DFT results

Q: What does PBEsol give for polar o-HfO2 with 6.25% of the cations replaced by Sr and 3.12% of the O sites left vacant as compensation ((111) film, 0% epitaxial strain, one Hf30Sr2O62 SQS supercell) (remark: not checked against measurements)?
A: The mean static relative permittivity at constant strain is 22.5, the out-of-plane static dielectric constant at fixed strain is 23.4, the mean optical dielectric constant is 5.02, the clamped static relative permittivity along a (long axis) is 20.7, the static relative permittivity εr along the b axis at constant strain is 23.3 and the ε33^S (static, polar axis c) is 23.5.

Task: estimate the rev-vdW-DF2//r²SCAN+rVV10 result for the reaction [C2H2O2]H* + RuO4 → [C2H2O2]ORuO2(OH)* at a full inhibitor layer of acetic acid (bound by AcOH → C2H3O2* + ½ H2; 7.6 per nm²) on pristine Ru(0001) (A = 1.57 nm² per cell) (remark: not checked against measurements; from a constrained structure, not a true saddle).
Answer: apparent activation energy relative to the separated reactants 0.30 eV

Q: What does r²SCAN+rVV10 give for the reaction MoCl5 → MoCl4* + Cl* (dissociative adsorption) on bare (-111) surface of monoclinic HfO2 (A = 1.31 nm² per surface cell)?
A: The zero-point energy correction to the activation energy from the adsorbed state is 0.00 eV, the zero-point energy correction to the transition-state energy relative to the separated reactants is 0.03 eV, the change in zero-point energy on adsorption, before reaction is 0.03 eV and the zero-point vibrational contribution to the energy of reaction, with the separated reactants as the zero of energy and the product as the final state is 0.04 eV.

Task: estimate the rev-vdW-DF2 result for CH2CH2OH on the (111) surface of iridium.
Answer: total net Bader charge summed over the adsorbate atoms -0.06 e, work function change upon adsorption at one adsorbate per 1.03 nm² -0.88 eV and ω_max of the adsorbate (harmonic) 3529 1/cm

Task: estimate the r²SCAN+rVV10 result for antipolar orthorhombic ZrO2 (space group Pbca) with substitutional calcium at 3.12% of cation sites, charge-compensating vacancies at 1.56% of O sites and uncompensated vacancies at another 1.56% of O sites (fully relaxed, single Zr31CaO62 SQS) (remark: not checked against measurements).
Answer: relative energy (polar Pca2_1 phase = 0) -11.4 meV per formula unit

Q: What does r2SCAN give for cubic GaAs (space group F-43m, #216) (relaxed (111)[11-2] shear, constant hydrostatic P = 8 GPa, stress and strain measured from the pressurized state)?
A: The volume strain εV under 21% applied shear strain is -1.1 %, the volume strain εV under 24.5% applied shear strain is -1.6 %, the volume strain εV under 28% applied shear strain is -2.2 %, the volume strain εV under 31.5% applied shear strain is -2.8 % and the volume strain εV under 35% applied shear strain is -3.6 %.

Q: What does PBEsol (partly with r²SCAN force constants) + T-matrix and Boltzmann transport give for a vacant Si lattice site in diamond cubic Si (space group Fd-3m, #227) (+2 charge state, excluding phonon scattering by free carriers) (remark: the same calculation in r2SCAN missed its lab check on dopants that give free carriers; the change in the bonds probably reaches beyond the atoms calculated; from a small supercell, whose images affect the defect strongly; a lower structure may have been missed; this charge state may not be the stable one; rough, as an atom is too loosely held to be harmonic; sensitive to a small gap between the defect's levels)?
A: The critical defect concentration for a 10% drop in κL at 300 K is 9e+17 cm^-3 and the critical defect concentration for a 50% drop in κL at 300 K is 2.5e+19 cm^-3.

Task: estimate the HSE06 result for Cu in an interstitial position in low quartz (SiO2) (charge 0, spin 1/2, about C2 symmetry, nucleus: O with 2 Si at 1.60 to 1.71 Å, 2.5 Å from the atom with the most spin, mean of 2 alike) (remark: this charge is never the stable one).
Answer: isotropic hyperfine interaction with the oxygen-17 nucleus -125 MHz, ¹⁷O axial hyperfine parameter b with A∥ = a + 2b -24.2 MHz, e²qQ/h for ¹⁷O -4.66 MHz, electric field gradient asymmetry parameter 0.43, spin density integrated over the atom's Voronoi cell 0.153 electrons and s-projected spin magnetization within the atom's PAW sphere 0.014 electrons

Task: estimate the HISS + transition-state theory with a kT/h prefactor result for a dangling bond on an As atom bonded to one Al, one Ga and one In, near the interface of Al2O3 with As-terminated In0.5Ga0.5As(001) (1.1 Å into the In0.5Ga0.5As from interface 1, the upper As-terminated (001) face of In0.5Ga0.5As against Al2O3, total charge 0, reaction: As-H → bare As + H in a nearby bond) (remark: one path at one site in one model; the bonds that change differ from those named; not checked against measurements).
Answer: log10(kf/s⁻¹) with zero-point energy correction at 125 °C -4.7, log10(kf/s⁻¹) with zero-point energy correction at 400 °C 2.7, decadic logarithm of the ZPVE-corrected rate constant of the reverse reaction in s⁻¹ at 125 °C 6.4 and decadic logarithm of the ZPVE-corrected rate constant of the reverse reaction in s⁻¹ at 400 °C 9.3

Q: What does r²SCAN+rVV10 give for polar orthorhombic (Pca21) Hf0.25Zr0.75O2 with Sc on 6.25% of the cation sites and compensating vacancies on 1.56% of the O sites (stress-free, one quasi-random Zr23Hf7Sc2O63 cell)?
A: The effective coordination number of O is 3.4 and the mean bond length around O is 2.138 Å.

Task: estimate the r2SCAN result for a periodically ordered alloy containing 1 S_N per 8 N lattice sites in AlN (space group P63mc, #186) (wurtzite, charge-neutral Al8N7S supercell, space group P3m1, uniaxial tension along [0001], other stress components relaxed) (remark: run without spin, though a magnetic state lies lower at the highest stress).
Answer: transverse strain perpendicular to the loading direction and to [2-1-10] at 12.5% tensile strain -1.4 %, transverse strain perpendicular to the loading direction and to [2-1-10] at 13.1% tensile strain -1.4 % and transverse strain perpendicular to the loading direction and to [2-1-10] at 15% tensile strain -1.1 %

Task: estimate the r²SCAN+rVV10 result for the reaction MoO2Cl* + H2 → MoHO2* + HCl on amorphous MoO3 with 4.1 OH per nm² (a model of molybdenum's native oxide), carrying the product of O-H* + MoO2Cl2 → O-MoO2Cl* + HCl (1.46 nm² cell) (remark: not checked against measurements; an approximate top, which may be no true saddle; one patch of a glass that a learned potential made; the precursor's own reaction is doubtful).
Answer: Ea from the adsorbed state 1.26 eV and apparent activation energy relative to the separated reactants 1.21 eV

Q: What does PBEsol on r²SCAN geometries give for the anti-phase boundary on the (110) plane in cubic AlSb (space group F-43m, #216) (2% in-plane biaxial tension (strain)) (remark: not checked against measurements)?
A: The planar fault energy is 365 mJ/m².

Task: estimate the PBE0-D3(BJ) result for the gas-phase reaction HfCl3(NiPr2) → HfHCl3 + iPrN=CMe2.
Answer: transition-state imaginary wavenumber (magnitude) 109 1/cm, transition-state C-H bond length (bond being broken) 2.081 Å, transition-state Hf-N bond length (bond being broken) 2.283 Å and d(Hf-H) of the forming bond in the transition state 1.876 Å

Task: estimate the r2SCAN result for wurtzite ZnO with Mg on 66.7% of the cation sites ((0001) film at -1% biaxial strain, one quasi-random Mg32Zn16O48 cell) (remark: the same calculation in r2SCAN+rVV10 missed its lab check).
Answer: high-frequency dielectric constant perpendicular to the c axis 3.15 and extraordinary component of the high-frequency dielectric tensor, E ∥ c 3.23

Task: estimate the B2GP-PLYP-D3(BJ)//ωB97X-D3(BJ) result for the gas-phase EI fragmentation pathway CoH2Cl + e⁻ → CoHCl + H⁺ + 2e⁻ (remark: not checked against measurements; a ground state's spin is unsure; a species has a lower, rearranged form).
Answer: thermochemical threshold at 0 K 14.44 eV

Q: What does HSE06 give for a Si dangling bond (back-bonded to two Ge and one Si) near the HfO2/SiO2/Si0.75Ge0.25(001) interface with Si0.75Ge0.25 strained to Si (0.6 Å into the Si0.75Ge0.25 from interface 4, the lower (001) face of Si0.75Ge0.25 against SiO2, total charge 0, reaction: Si-H + NH3 → Si-NH2 + H2) (remark: one path at one site in one model; the bonds that change differ from those named; an end point may not be fully relaxed; more than one step, with one saddle converged; the path dips below its end; not checked against measurements)?
A: The reverse reaction barrier is 1.01 eV.

Task: estimate the rev-vdW-DF2 result for atomic O adsorbed on Rh(111) precovered with 1.9 (Cp) per nm² (1.57 nm² cell) (remark: this method missed its lab check on clean surfaces).
Answer: ΔEf [H2O(g)/H2(g) reference] 0.19 eV

Q: What does LAK on r²SCAN geometries give for an H atom (neighbours Zn at 1.67 Å (which has 3 O), Zn at 2.05 Å (4 O), In at 2.15 Å (5 O); nearest O at 2.60 and 2.61 Å) at an O vacancy holding one H (charge 0; as H on metal; the missing O was bonded to 1 In, 1 Ga and 2 Zn; nearest metals Zn at 1.7 Å, Zn at 1.9 Å, Ga at 2.2 Å, In at 2.4 Å and Ga at 3.5 Å) in amorphous indium gallium zinc oxide with an atomic ratio of In:Ga:Zn = 1:4:1 (remark: not checked against measurements; a learned potential made the glass; this form is never the stable one in HSE06)?
A: The isotropic ¹H HFCC is 2.1 MHz, the weakest principal hyperfine coupling to the hydrogen-1 nucleus is 0.9 MHz, the principal ¹H hyperfine coupling constant of intermediate magnitude is 1.4 MHz and the ¹H hyperfine coupling tensor principal component (largest in magnitude) is 3.9 MHz.

Q: What does r²SCAN+rVV10//rev-vdW-DF2 give for the reaction Cu(dmap)* → Cu(CH3N(CH3)CH2C(CH3)O)* + H* on Cu(111) (dmap: 1-dimethylamino-2-propoxide) (remark: this method puts whole depositions too far uphill)?
A: The surface reaction energy ΔE, each adsorbate in its own cell is 0.46 eV.

Q: What does PBE0-D3(BJ) give for the gas-phase reaction NI3 → NI2 + I?
A: The N-L bond length in the reactant (L = leaving ligand, bound through I) is 2.088 Å, the Wiberg-Mayer bond order to the leaving group (total) is 0.94, the relaxed stretching force constant of the bond being broken is 184 N/m, the net Bader charge on the leaving group in the reactant is 0.30 e and the electronic dissociation energy to unrelaxed fragments is 118 kJ/mol.

Task: estimate the LDA result for In-doped layered hexagonal GaN (33.3% of cation sites, layers held flat) (film constrained in plane to the (0001) net of the wurtzite phase, equibiaxial strain +1%, alloy modeled by one Ga32In16N48 SQS) (remark: not checked against measurements).
Answer: film energy relative to the wurtzite-type film 475.3 meV per formula unit

Q: What does PBEsol at r²SCAN's lattice give for a N self-interstitial adjacent to Fe substituting for Ga in wurtzite GaN (space group P63mc, #186) (charge state -1, Cs symmetry)?
A: The N–N bond length at the defect is 1.401 Å.

Task: estimate the r²SCAN+rVV10 result for wurtzite AlN with Sc on 33.3% of the cation sites ((0001) film at -3% biaxial strain, one quasi-random Al32Sc16N48 cell) (remark: not checked against measurements).
Answer: c-axis longitudinal speed of sound under open-circuit conditions 9.53 km/s

Task: estimate the r²SCAN+rVV10 result for the reaction Si-N + HBr → Si-Br + H-N of one molecule with one Si-N bond in Si2N2O in the amorphous state (at one 1.72 Å bond picked for a low transition state, with the attacked Si bonded to 1 O and 3 N, and the leaving N to 3 Si at angles of 87° and 122° to the bond, in the product) (remark: a learned potential made the glass; the attacked bond doesn't fully break).
Answer: q_Bader(attacked Si) 3.05 e, Bader effective charge of the departing N atom -2.01 e, Bader charge on the Br atom of the molecule -0.66 e and partial charge (Bader) on the transferred H 0.44 e

Task: estimate the RPBE on rescaled r²SCAN geometries result for an isolated [111] wire in vacuum, 0.47 nm in diameter, of cubic Mo (space group Im-3m, #229) (3 atoms in one repeat length) (remark: the relaxation wasn't fully converged; functionals differ widely on its moments; another spin state competes).
Answer: Fermi-level DOS per atom 2.02 states/(eV atom)

Task: estimate the RPBE + defect scattering theory result for N in an interstitial position in orthorhombic ZrSi2 (space group Cmcm, #63) (remark: not checked against measurements; another form has nearly the same energy).
Answer: Tr(Δρ0)/(3c) (c → 0) 33.9 μΩ cm per at.%

Task: estimate the rev-vdW-DF2 result for an ordered monolayer of the phosphonic acid C2H7O3P (R-PO(OH)2 → RPO3H* + H*, R = ethyl, H* on a surface anion) on pristine m-ZrO2(-111) (areal density 4.51 nm⁻², 2-molecule supercell) (remark: a proton has passed between the heads, so the equation gives their average form).
Answer: ⟨N_bonds⟩ (molecule–surface) 1.5 per molecule and mean bond length between adsorbate O and surface Zr 2.18 Å

Task: estimate the HSE06 result for wurtzite GaN with Ge on 12.5% of the cation sites and compensating vacancies on 4.17% of the cation sites (stress-free, one quasi-random Ga40Ge6N48 cell) (remark: not checked against measurements).
Answer: c-axis longitudinal speed of sound under open-circuit conditions 7.94 km/s

Task: estimate the CCSD(T)//ωB97X-D3(BJ) result for the gas-phase dissociative ionization e⁻ + AlBr3(SMe2) → AlBr2(SMe2)⁺ + Br + 2 e⁻ (remark: not checked against measurements).
Answer: thermochemical threshold at 0 K 10.43 eV

Q: What does HSE06 give for interstitial H near the interface of amorphous Al2O3 on β-Ga2O3(-201) (1.1 Å into the amorphous Al2O3 from interface 2, bonded to 1 O at charge +1, bonded to 1 Ga at charge -1, Fermi level at the VBM of β-Ga2O3, against H2 molecules) (remark: one site in one model; the H stays a proton, with its electrons on the stack's own atoms; not checked against measurements)?
A: The formation energy of the defect with charge q = 0 is 1.94 eV.

Task: estimate the ωB97X-D3(BJ) result for the reactant complex of the gas-phase reaction MoO2Br2 + Si(NH2)(OSiH3)3 → MoO2(NHSi(OSiH3)3)Br + HBr (singlet; second reactant: a molecular model of an amino group on oxide; surface modeled: silicon oxynitride).
Answer: molybdenum–bromine distance for the bond that the reaction cleaves 2.50 Å, Mayer bond index of the Mo-Br bond that the reaction cleaves 0.93, hydrogen–nitrogen distance for the bond that the reaction cleaves 1.01 Å, Mayer bond index of the H-N bond that the reaction cleaves 0.91, r_Mo–N (bond formed during the reaction) 2.36 Å and Mo-N Mayer bond order (bond formed by the reaction) 0.41